{"compound": "monoclinic ordered SrSn0.5Ge0.5", "space_group": "P2_1/m, No. 11", "method": "r2SCAN", "DOS(EF) [per eV per atom]": 0.33}
{"compound": "HgAsP", "space_group": "R3m", "method": "r²SCAN+rVV10", "mh (∥ ab) [m_e]": 4.3, "mh* along c [m_e]": 0.11}